Calculated properties

CoGe$_2$ in Fm$\bar{3}$m | r2SCAN meta-GGA | unit cell dimension a: 5.600 Å | crystal density: 7.721 g/cm³ | mean nearest-neighbour distance: 2.425 Å | mean bond length at the Ge site for 4-fold coordination: 2.425 Å; vs measured: CoGe2 (face-centered orthorhombic): density 7.5 g/cm³
Cd$_3$SSe$_2$ in P3m1 | HSE06 hybrid DFT | computed direct gap E$_g$,dir: 1.602 eV
SrRuIrGa$_2$ in I$\bar{4}$m2 | r2SCAN meta-GGA | ΔE$_f$: -0.5 eV atom⁻¹
PbMgSSe in C2/m | TASK | computed direct gap E$_g$,dir: 2.008 eV
3R-AgAlO$_2$, [0001], [11$\bar{2}$0] shear strain component = +3% | SG4 | static k value: 11
W$_2$IrNi in P4/mmm | r2SCAN meta-GGA | ab-plane electron-phonon resistivity at 300 K: 10.46 μΩ cm | phonon-limited electrical resistivity ρ$_c$ at 300 K: 20.28 μΩ cm | electron-phonon interaction constant lambda: 0.334 | mean free path of electrons at 300 K: 10.39 nm
Ba2InSi3 in Cm, on the lattice of Ba2InGa3 | r2SCAN meta-GGA | near-Fermi-level density of states (DOS, window half-width ≈ 0.2 eV): 0.486 states/eV per atom
YSc$_3$Al$_4$Sn$_4$ in Cm | DFT-LDA | near-Fermi-level density of states (DOS, window half-width ≈ 0.4 eV): 0.435 states/eV per atom